Computed values

PBE0-D3(BJ)/SMD//B3LYP-D4 predicts that aqueous-phase Hf–O bond breaking by H3PO4 in the Hf(OH)3-OTi(OH)3 cluster modelling doped or mixed-composition HfO2 (3 additional explicit waters, etchant concentration 1 mol/L, via initial coordination of the entering group to the metal) (remark: this method missed its lab check; includes the metal's uptake of water; the metal may hold too few waters; forms with a further bridge, which can be much lower, were left out) has a Gibbs free energy of the second transition state (H transfer) relative to the separated reactants at 25 °C of -56.4 kJ mol⁻¹, a Gibbs free energy of the second intermediate (bond intact, new non-water ligand on the metal) relative to the separated reactants at 25 °C of -82.1 kJ mol⁻¹ and a relative Gibbs energy of TS3 (Hf-O scission, 25 °C, separated reactants = 0) of -21.1 kJ mol⁻¹.
r²SCAN-D4/SMD//B3LYP-D4 predicts that the aqueous cleavage of the Si-O bond of SiH(SiH3)2-OH (a cluster model of silicon) by F⁻ (3 additional explicit water molecules, 1 M etchant, associative mechanism) (remark: this method missed its lab check; in ωB97M-V/SMD it lies below a neighboring minimum, so is no barrier from that side) has a ΔG(separated reactants → TS2) for Si–O bond cleavage with 2 transfers of H at 25 °C of 73.4 kJ mol⁻¹.
LC-ωPBE-D3(BJ)/SMD//B3LYP-D4 predicts that the aqueous cleavage of the Si-O bond of Si(OH)2-O in the ring Si(OH)2O(Si(OH)2O) (a cluster model of strained SiO2) by water (helped by H3PO4) (3 additional explicit water molecules, 1 M etchant, associative mechanism) (remark: this method missed its lab check) has a Gibbs free energy of the second transition state (H transfer) relative to the separated reactants at 25 °C of 14.2 kJ mol⁻¹ and a ΔG(IM2) relative to isolated reactants (adduct, T = 25 °C) of 16.5 kJ mol⁻¹.
DLPNO-CCSD(T)/CBS//B3LYP-D4 plus ωB97M-V/SMD solvation gives Si(CH3)F2–OSiH3 + HF2⁻(aq) (Si–O cleavage, low-k SiCOH cluster model) (3 additional explicit water molecules, 1 M etchant, associative mechanism) (remark: this method missed its lab check; the vibrations don't confirm a saddle) a Gibbs free energy of the second transition state (H transfer) relative to the separated reactants at 25 °C of 42.7 kJ mol⁻¹ and a relative Gibbs energy of TS3 (Si-O scission, 25 °C, separated reactants = 0) of 53.5 kJ mol⁻¹.
PBE0-D3(BJ)/SMD//B3LYP-D4 predicts that the aqueous oxidation of the Si-Sb bond of SiH2(OH)-SbH2 (a cluster model of antimony-doped silicon) by H2O2 with NH3 (3 further explicit waters, etchant at 1 mol/L, its parts already together, multistep oxidation) (remark: this method missed its lab check; in ωB97M-V/SMD it lies below a neighboring minimum, so is no barrier from that side) has a Gibbs energy of the Si–Sb cleavage transition state (TS2) at 25 °C measured from the reactants at infinite separation of 32.2 kJ mol⁻¹.
r²SCAN-D4/SMD//B3LYP-D4 predicts that hydrolytic Si–Br bond cleavage by aqueous acid (H3O⁺) in the Si(SiH3)3–Br cluster model of halogen-etched Si (2 additional explicit water molecules, 1 M etchant, associative mechanism) (remark: this method missed its lab check; no saddle was found, so a constrained structure stands in for it; probably too high, as the hydronium must stay beside the bond) has a Gibbs energy of the Si–Br cleavage transition state (TS2) at 25 °C measured from the reactants at infinite separation of 85.7 kJ mol⁻¹.
r²SCAN-D4/SMD//B3LYP-D4 predicts that the reaction of F⁻ with the SiH(SiH3)2–Br cluster model of halogen-etched Si that breaks the Si–Br bond in water (3 additional explicit water molecules, 1 M etchant, associative mechanism) (remark: this method missed its lab check; no saddle was found, so a constrained structure stands in for it) has a Gibbs energy of the Si–Br cleavage transition state (TS2) at 25 °C measured from the reactants at infinite separation of -35.8 kJ mol⁻¹.
r²SCAN-D4/SMD//B3LYP-D4 predicts that the aqueous cleavage of the Ge-Si bond of GeH2-Si on an edge of a ten-atom cage cut from silicon and capped with H, as on a (100) face, with Si elsewhere (a cluster model of SiGe) by water (adduct-free direct route in pure H₂O, 3 explicit waters in addition to the reactants) (remark: this method missed its lab check; in ωB97M-V/SMD it lies below a neighboring minimum, so is no barrier from that side) has a Gibbs free energy of the second transition state (H transfer) relative to the separated reactants at 25 °C of 147.8 kJ mol⁻¹.
r²SCAN-D4/SMD//B3LYP-D4 predicts that the aqueous Si(OH)3-Ge(SiH3)3 + HF2⁻ reaction (Si–Ge cleavage, SiGe cluster model) (3 additional explicit water molecules, 1 M etchant, associative mechanism) (remark: this method missed its lab check; in ωB97M-V/SMD it lies below a neighboring minimum, so is no barrier from that side) has a Gibbs energy of the Si–Ge cleavage transition state (TS2) at 25 °C measured from the reactants at infinite separation of 16.0 kJ mol⁻¹.
LC-ωPBE-D3(BJ)/SMD//B3LYP-D4 gives the aqueous Si(OH)2F-OSiH3 + HF2⁻ reaction (Si–O cleavage, SiO2 cluster model) (4 additional explicit water molecules, 1 M etchant, associative mechanism) (remark: this method missed its lab check; in ωB97M-V/SMD it lies below a neighboring minimum, so is no barrier from that side) a Gibbs free energy of the second transition state (H transfer) relative to the separated reactants at 25 °C of 32.5 kJ mol⁻¹.
ωB97M-V/C-PCM//B3LYP-D4 gives the aqueous cleavage of the Si-Br bond of SiH3-Br by HF (3 further explicit waters, etchant at 1 mol/L, associative path) (remark: this method missed its lab check; no saddle was found, so a constrained structure stands in for it) a Gibbs energy of the Si–Br cleavage transition state (TS2) at 25 °C measured from the reactants at infinite separation of -4.2 kJ mol⁻¹.
ωB97M-V/SMD//B3LYP-D4 predicts that the aqueous SiF3-OSiH3 + H2F3⁻ reaction (Si–O cleavage, SiO2 cluster model) (3 additional explicit water molecules, 1 M etchant, associative mechanism) (remark: this method missed its lab check) has a G(TS2) − G(separated reactants) at 25 °C (TS2: Si–F formation + 4 H transfers) of 1.6 kJ mol⁻¹, a ΔG(IM2) relative to isolated reactants (adduct, T = 25 °C) of -42.7 kJ mol⁻¹ and a relative Gibbs energy of TS3 (Si-O scission, 25 °C, separated reactants = 0) of -17.7 kJ mol⁻¹.
ωB97M-V/C-PCM//B3LYP-D4 predicts that the aqueous cleavage of the Si-Ge bond of SiH-Ge at a corner of a ten-atom cage cut from silicon and capped with H, as on a (111) face, with Si elsewhere (a cluster model of SiGe) by HF (3 additional explicit water molecules, 1 M etchant, associative mechanism) (remark: this method missed its lab check; no saddle was found, so a constrained structure stands in for it) has a Gibbs energy of the Si–Ge cleavage transition state (TS2) at 25 °C measured from the reactants at infinite separation of 130.8 kJ mol⁻¹.
PBE0-D3(BJ)/SMD//B3LYP-D4 gives Si-N bond breaking by HF(aq) plus H3O⁺(aq) in SiCN modeled as a SiF3-N(CH3)SiH3 cluster (microsolvated by 3 additional H2O, c(preassociated etchant) = 1 mol/L, associative path) (remark: this method missed its lab check; in ωB97M-V/SMD it lies below a neighboring minimum, so is no barrier from that side) a Gibbs free energy of the second transition state (H transfer) relative to the separated reactants at 25 °C of 28.2 kJ mol⁻¹.
r²SCAN-D4/SMD//B3LYP-D4 gives the aqueous cleavage of the Si-N bond of Si(NH2)3-NH2 (a cluster model of silicon nitride) by acid hydrolysis with H3O⁺ (6 further explicit waters, etchant at 1 mol/L, associative path) (remark: this method missed its lab check; in ωB97M-V/SMD it lies below a neighboring minimum, so is no barrier from that side) a Gibbs free energy of the second transition state (H transfer) relative to the separated reactants at 25 °C of -34.5 kJ mol⁻¹ and a ΔG‡ of TS3 (step with 2 H transfers) with respect to the separated reactants at 25 °C of -37.4 kJ mol⁻¹.
PBE0-D3(BJ)/SMD//B3LYP-D4 gives Sn-O scission by HCl(aq) in Sn(CH3)2(OH)-OSn(OH)2CH3 (Sn-oxo resist cluster model) (microsolvated by 3 additional H2O, c(preassociated etchant) = 1 mol/L, entering ligand first adds to the metal center) (remark: this method missed its lab check; no saddle was found, so a constrained structure stands in for it; includes the metal's uptake of water; the metal may hold too few waters; forms with a further bridge, which can be much lower, were left out) a Gibbs energy of the Sn–O cleavage transition state (TS2) at 25 °C measured from the reactants at infinite separation of -29.4 kJ mol⁻¹.
ωB97M-V/C-PCM//B3LYP-D4 predicts that Si-N cleavage by F⁻(aq) + NH4⁺(aq) in Si(NHSiH3)2(NH2)-NHSiH3 (SiN cluster model) (microsolvated by 3 additional H2O, c(preassociated etchant) = 1 mol/L, associative path) (remark: this method missed its lab check; in ωB97M-V/SMD it lies below a neighboring minimum, so is no barrier from that side) has a Gibbs free energy of the second transition state (H transfer) relative to the separated reactants at 25 °C of 36.9 kJ mol⁻¹.
ωB97M-V/SMD//B3LYP-D4 gives the aqueous oxidation of the Ge-Si bond of Ge(OH)2-Si on an edge of a ten-atom cage cut from silicon and capped with H, as on a (100) face, with Si elsewhere (a cluster model of SiGe) by H2O2 (3 additional explicit water molecules, 1 M etchant, stepwise oxidation) (remark: this method missed its lab check; in ωB97M-V/SMD it lies below a neighboring minimum, so is no barrier from that side) a relative Gibbs energy of TS2 (Ge-Si cleavage and H transfer, 25 °C, separated reactants = 0) of 50.4 kJ mol⁻¹.
PBE0-D3(BJ)/SMD//B3LYP-D4 predicts that the aqueous Al(OH)2(H2O)-OAl(OH)2(H2O) + HCl reaction (Al–O cleavage, Al2O3 cluster model) (microsolvated by 3 additional H2O, c(preassociated etchant) = 1 mol/L, entering ligand first adds to the metal center) (remark: this method missed its lab check; the vibrations don't confirm a saddle; includes the metal's uptake of water; the metal may hold too few waters; forms with a further bridge, which can be much lower, were left out) has a Gibbs energy of the Al–O cleavage transition state (TS2) at 25 °C measured from the reactants at infinite separation of 10.5 kJ mol⁻¹.
ωB97M-V/SMD//B3LYP-D4 gives the aqueous cleavage of the Si-Ge bond of SiH2(OH)-GeH3 (a cluster model of SiGe) by water (helped by H3PO4) (3 further explicit waters, etchant at 1 mol/L, direct path with no adduct) (remark: this method missed its lab check; in ωB97M-V/SMD it lies below a neighboring minimum, so is no barrier from that side) a Gibbs free energy of the second transition state (H transfer) relative to the separated reactants at 25 °C of 66.7 kJ mol⁻¹.
ωB97M-V/C-PCM//B3LYP-D4 predicts that the aqueous cleavage of the Si-O bond of Si(OH)F2-OH by two HF (microsolvated by 3 additional H2O, c(preassociated etchant) = 1 mol/L, associative path) (remark: this method missed its lab check; in ωB97M-V/SMD it lies below a neighboring minimum, so is no barrier from that side) has a Gibbs free energy of the second transition state (H transfer) relative to the separated reactants at 25 °C of 11.4 kJ mol⁻¹.
r²SCAN-D4/SMD//B3LYP-D4 gives the aqueous cleavage of the Si-O bond of Si(OH)3-OSO2OH (a cluster model of SiO2 in sulfuric acid) by OH⁻ with N(CH3)4⁺ (microsolvated by 3 additional H2O, c(preassociated etchant) = 1 mol/L, associative path) (remark: this method missed its lab check; no saddle was found, so a constrained structure stands in for it) a relative Gibbs energy of TS2 (Si-O cleavage and H transfer, 25 °C, separated reactants = 0) of -101.1 kJ mol⁻¹.
r²SCAN-D4/SMD//B3LYP-D4 gives OH⁻-induced Si–Si bond breaking in water at a SiH-Si vertex of the H-passivated Si10 cage mimicking Si(111) (3 additional explicit water molecules, 1 M etchant, associative mechanism) (remark: this method missed its lab check; no saddle was found, so a constrained structure stands in for it; in ωB97M-V/SMD it lies below a neighboring minimum, so is no barrier from that side) a free energy of the second transition state (Si–Si bond breaking) with respect to the isolated reactants at 25 °C of 30.4 kJ mol⁻¹.
ωB97M-V/SMD//B3LYP-D4 predicts that Si–Si bond scission by aqueous OH⁻ in Si(OH)3-Si(SiH3)2GeH3 (SiGe cluster model) (3 additional explicit water molecules, 1 M etchant, associative mechanism) (remark: this method missed its lab check; in ωB97M-V/SMD it lies below a neighboring minimum, so is no barrier from that side) has a free energy of the second transition state (Si–Si bond breaking) with respect to the isolated reactants at 25 °C of -0.9 kJ mol⁻¹.